When niobium gallium carbide [R-3m, #166] is calculated with r2SCAN+D3(BJ)-ATM, the density of states within about 0.2 eV of the Fermi energy is 0.433 states/eV per atom and the Fermi velocity averaged over the Fermi surface is 5.041 10⁵ m/s.